According to r²SCAN, an As vacancy near the interface of Al2O3 on Ga-terminated GaAs(001) (7.6 Å into the GaAs from interface 1, the upper cation-terminated (001) face of GaAs against Al2O3, at a site bonded to 4 Ga, Fermi level at the VBM of GaAs, against grey As) (remark: one site in one model; the defect moves or rebonds away from this site; not converged with the cell's size; not checked against measurements) has a formation energy of the -2 charge state of 4.93 eV and a formation energy of the -3 charge state of 5.45 eV. According to DD-r²SCAN, Pb on Zr's site in monoclinic ZrO2 (space group P21/c) (net spin 1 μB at charge +1 and 0 μB at charge 0) has a ΔQ (+1/0) of 2.73 amu^½ Å and a largest atom displacement on changing charge state, +1/0 of 0.22 Å. According to harmonic transition-state theory on r²SCAN+rVV10//rev-vdW-DF2, the reaction Ti(N(CH3)2)2Cl2* → Ti(N(CH3)2)2Cl* + Cl* on Si-terminated C49-TiSi2(021) (axes a < c < b) (remark: the same calculation in rev-vdW-DF2 missed its lab check on barriers; no saddle, as the path falls straight to the products) has a log10(k1/s⁻¹), forward step, T = 200 °C of 11.9, a log10(k1/s⁻¹), forward step, T = 300 °C of 11.9, a log10(k1/s⁻¹), forward step, T = 400 °C of 12.0, a log10 kb (s⁻¹ per site, unit coverages) at 300 °C of 8.0 and a log10 of the reaction probability per gas-surface collision at 300 °C of 0.0. At the r²SCAN ΔSCF on r²SCAN+rVV10 geometries level, a surface Ta atom (bonded to 5 N, and to N of the adsorbate; 0.6 Å below the adsorbate-free surface's top heavy atom) beside intact adsorbed pyrrole on bare cubic TaN(100), distorted (coverage 0.65 per nm²) (remark: its lab check passed, but had no case like this; the thin slab distorts; the surface is metastable, as it has a lower form; the slab is probably too thin, so it may be 0.4 eV off; its calibration, in a metal, may not carry over) shows a Ta 4f7/2 core-level binding energy relative to EF (calibrated against one experimental peak) of 23.88 eV. At the TASK on r²SCAN geometries level, titanium-doped silicon (Fd-3m) with a substitutional dopant concentration of 7.7×10²⁰ cm⁻³ (1.56 at.%) (periodic array of neutral dopants, at the undoped r2SCAN lattice, no spin-orbit coupling) (remark: the same calculation in HSE06 missed its lab check) shows a calculated Δ(EC − EV) on doping for the host-like band edges of -0.021 eV. According to RPBE//rev-vdW-DF2, Al(hfac)(CH₃)₂* → Al(CH₃)₂* + hfac* on Cu(111) (hfac: hexafluoroacetylacetonate) (remark: only an estimate, as no saddle converged) has an Ea,app (from the gas-phase reactant) of 3.43 eV. At the LAK on r²SCAN geometries level, an O atom (bonded to 3 Ga; 3.16 Å from the defect) at an O vacancy (charge 0; the missing O was bonded to 3 Ga; nearest metals Ga at 1.5 Å, Ga at 1.6 Å, Ga at 2.3 Å, In at 3.5 Å and Ga at 3.7 Å) in a-InGaO (In:Ga = 1:5) (remark: such values missed their lab check; a learned potential made the glass) shows a ¹⁷O quadrupole coupling C_Q (eQV_zz/h) of 4.40 MHz. At the LC-ωPBE-D3(BJ)/SMD//B3LYP-D4 level, the aqueous oxidation of the Ge-H bond of Ge(SiH3)(OH)2-H (a cluster model of SiGe) by H2O2 (3 further explicit waters, etchant at 1 mol/L, multistep oxidation) (remark: this method missed its lab check; in ωB97M-V/SMD it lies below a neighboring minimum, so is no barrier from that side) shows a ΔG‡(TS1) relative to separated reactants (Ge–O formation + 2 H transfers, 25 °C) of 85.9 kJ mol⁻¹. At the PBEsol level, the band of the antisymmetric deformation of CH3 bonded to N (12 modes per cell) at the reacting site after the step O-H* + HfCp(NMe2)3 → O-Hf(NMe2)3* + CpH on α-cristobalite SiO2(101) with 4.9 single silanols per nm² (1.6 nm² cell) (remark: such values missed their lab check in r2SCAN+rVV10; the product may have lower forms) shows an intensity-weighted average harmonic wavenumber of 1412 cm-1. According to optB86b-vdW on r²SCAN geometries, interstitial Sb in TiTaN2 (space group I41/amd) (an ordered alloy) (remark: not checked against measurements; it pushes an atom of N off its site) has a solution energy of Sb relative to bulk Sb of 12.51 eV. According to r²SCAN, a regular C-O bond adjacent to the SiO₂/4H-SiC(1-100) interface (0.4 Å into the amorphous SiO2 from interface 1, total charge 0, reaction: C-O + HF → C-F + H-O) (remark: one path at one site in one model; may include a change elsewhere in the stack; not checked against measurements) has an activation barrier in the forward direction of 1.86 eV, an Ea,rev of 0.75 eV and an energy of the final state relative to the initial state of 1.11 eV. At the transition-state theory on rev-vdW-DF2//r²SCAN+rVV10 level, the reaction SiH3Cl(g) → SiH2Cl* + H* (dissociative adsorption) at the two atoms of the upper terrace's last dimer (bare Si and bare Si) on 2×1-reconstructed Si(001) with rebonded SB steps, otherwise H-terminated (4.73 nm² cell) (remark: r2SCAN+rVV10 missed its lab check on barriers) shows a log10(k/s⁻¹) from the adsorbed state at 800 °C of 9.6. According to r²SCAN, an O atom (bonded to 2 In and 2 Ga; to 2 In and 1 Ga without the defect; 3.30 Å from the defect) at an O vacancy holding one H (charge -1; as H on metal; the missing O was bonded to 2 In and 1 Ga; nearest metals In at 1.9 Å, In at 2.1 Å, Ga at 2.4 Å, Ga at 3.3 Å and Ga at 3.4 Å) in In-Ga-Zn oxide (amorphous, 3:2:1 metal atomic ratio) (remark: such values missed their lab check; a learned potential made the glass; it may ionize in a larger cell; metals trap two of the electrons, and in HSE06 such forms are almost never as stable as charge +1) has a ¹⁷O quadrupole coupling C_Q (eQV_zz/h) of -2.66 MHz and an asymmetry ηQ of the quadrupole coupling tensor of 0.66. At the r²SCAN + transition-state theory with a kT/h prefactor level, an In dangling bond (back-bonded to two P and one O) near the Al₂O₃/In-terminated InP(001) interface (0.4 Å into the InP from interface 2, the lower cation-terminated (001) face of InP against Al2O3, total charge 0, reaction: In• + HCl → In-Cl + H) (remark: one path at one site in one model; the released atom ends up bonded, not free; may include a change elsewhere in the stack; not checked against measurements) shows a log10(k_reverse [s⁻¹]) at 125 °C, incl. ZPE of -5.7 and a log10(k_reverse [s⁻¹]) at 400 °C, incl. ZPE of 2.1. According to HISS + one-dimensional multiphonon theory with HSE06 coupling, a vacancy–Sn defect pair (V_In–Sn_Ga) in monoclinic InGaZnO₄ (indium gallium zinc oxide) (space group P2/m, #10) (with its cations ordered, on the In site with 6 O neighbours at a mean 2.19 Å, net spin 1 μB at charge -1 and 0 μB at charge -2) (remark: the same atoms are lower as another defect; such values missed their lab check badly, and real capture can be far faster) has an electron capture cross-section σn at room temperature via direct multiphonon emission, defect charge q = -1 before capture of 5.5e-19 cm². At the r²SCAN with half a core hole level, an O atom (of a hydroxyl; neighbours Zn at 2.05 Å (which has 4 O), Zn at 2.23 Å (4 O), In at 2.29 Å (6 O), Zn at 2.44 Å (5 O); H at 0.972 Å; 0.97 Å from the defect) at interstitial H (charge +1; as a hydroxyl; nearest metals Zn at 2.4 Å, Zn at 2.6 Å, Zn at 2.6 Å, In at 2.7 Å and Zn at 2.8 Å) in a-InZnO (In:Zn = 1:2) (remark: such values missed their lab check; a learned potential made the glass) shows a defect-induced shift of the same atom's O K-edge onset of 2.41 eV and a defect-induced shift of the same atom's O K-edge absorption centroid of 1.28 eV.